Calculated properties

## β-PdZn (No. 123)
HSE06 results
remark: not checked against measurements
S_F, summed over both spins: 27.6 Å⁻²
Fermi velocity averaged over the Fermi surface: 14.2 ×10⁵ m/s
electronic density of states at the Fermi energy, N(E_F): 0.175 states/(eV atom)

## half-Heusler MgAuSn (F-43m)
r2SCAN + spin-orbit coupling results
remark: not checked against measurements
S_F, summed over both spins: 24.2 Å⁻²
Fermi velocity averaged over the Fermi surface: 10.5 ×10⁵ m/s
electronic density of states at the Fermi energy, N(E_F): 0.335 states/(eV atom)

## Ca2Pd3Ge (No. 166)
HSE06 results
remark: not checked against measurements
S_F, summed over both spins: 11.6 Å⁻²
Fermi velocity averaged over the Fermi surface: 8.58 ×10⁵ m/s
electronic density of states at the Fermi energy, N(E_F): 0.169 states/(eV atom)

## Pd3In (No. 221)
r2SCAN results
remark: not checked against measurements
S_F, summed over both spins: 30.7 Å⁻²
Fermi velocity averaged over the Fermi surface: 5.99 ×10⁵ m/s
electronic density of states at the Fermi energy, N(E_F): 0.749 states/(eV atom)